- Li3PaSn2Te6 [C2/m]: r²SCAN+rVV10 shifted to the HSE06 gap index of refraction at 589 nm for light polarized perpendicular to the ab-plane 3.40, a-axis refractive index at 589 nm 4.03, refractive index along the b axis at 589 nm 4.06